Computed values

Crystal	Case	Theory	Remark	Result
2H-stacked MoS2 (P63/mmc) in which tungsten substitutes for 4.17% of the molybdenum atoms (impurity density 7.7×10²⁰ cm⁻³)	neutral dopants periodically arranged in the layered bulk, cell fixed to the undoped r2SCAN+rVV10 one, spin-orbit interaction omitted	HSE06 on r²SCAN+rVV10 geometries	this method missed its lab check	computed change in the gap between the host-like VBM and CBM on doping 0.001 eV
c-BN	C_{B}–Mg_{B}, charge +1, spin 1/2, about Cs symmetry, nucleus: N with 3 B at 1.50 to 1.51 Å and 1 Mg at 1.83 Å, 3.02 Å from the atom with the most spin, mean of 2 alike	PBEsol on HSE06 geometries	-	isotropic part of the nitrogen-14 hyperfine tensor 0.79 MHz; axial part b of the ¹⁴N hyperfine interaction (A∥ = a_iso + 2b) 2.54 MHz; ¹⁴N NQCC -2.91 MHz; Voronoi spin population of the atom 0.043 electrons
ferroelectric orthorhombic HfO2	O_{i}, μ_tot(q = +2) = 0 μB, μ_tot(q = +1) = 1 μB, q = +2 in a metastable atomic configuration	DD-r²SCAN	one charge is never the lowest (negative U)	configuration coordinate displacement ΔQ for the +2/+1 transition 6.06 amu^½ Å; largest single-atom relaxation between charge states +2 and +1 0.67 Å
Ni_i in amorphous ZrSiO4	averaged over the lowest-energy site in each cell	HSE06 on r²SCAN geometries	not checked against measurements; a learned potential made the glass; charge or spin leaves the guest in some cells; an electronic state is unsure; this method may prefer other sites	(3+/2+) triple donor level above the valence band 0.42 eV
reaction 7 Al(CH3CH(CH2)CH3)3(g) + ZrCl4(g) → ZrAl3(s) + 4 Al(CH3CH(CH2)CH3)2Cl(g) + 13 CH3C(CH2)CH3(g) + 13/2 H2(g)	-	rev-vdW-DF2	this method missed its lab check, putting depositions too far uphill	ΔE_elec of reaction 7.74 eV; Gibbs reaction energy at 200 °C, all gases at 1 bar each -5.11 eV; Gibbs reaction energy at 300 °C, all gases at 1 bar each -7.40 eV; Gibbs reaction energy at 400 °C, all gases at 1 bar each -9.70 eV
bilayer of GaSe-type Ga2SeTe (Se-Ga-Ga-Te from the bottom) on ZrSe2 in AbC CaaC stacking	atomic planes listed from the bottom, A/B/C for anions, layers strained to share one in-plane unit cell	optB86b-vdW	not checked against measurements; rough, as the gap is nearly or fully closed; sensitive to the choice of valence shells	energy relative to AbC AbbA stacking 88.64 meV per unit cell; interlayer separation measured between the facing planes of atoms 3.717 Å
Zn on Si's site near the interface of amorphous SiO2 on amorphous InGaZnO4	2.1 Å into the amorphous SiO2 from interface 2, at a site bonded to 4 O	DFT-HSE06	one site in one model; includes a wider rearrangement of the stack; involves a charge at which the stack's own anions bond to each other; not converged with the cell's size; this method missed its lab check; includes rebonding	configuration coordinate displacement ΔQ for the 0/-2 transition 30.7 amu^½ Å
(101) ZnF2 surface	reaction Zn* + 2 F* + HCl(g) → Zn vacancy + ZnFCl(g) + HF(g) at a top Zn atom (originally bonded to 5 F), surface area of 1.32 nm² per cell	ωB97M-V//r²SCAN+rVV10	r2SCAN+rVV10 missed its lab check on which materials etch	ΔE_overall per atom removed 2.92 eV